DFT results

At the SevenNet-l3i5 (machine-learned potential) level, Sr$_{2}$TiGeO$_{6}$ (space group Fm$\bar{3}$m, no. 225) shows a volume of 11.8 Å^3/atom.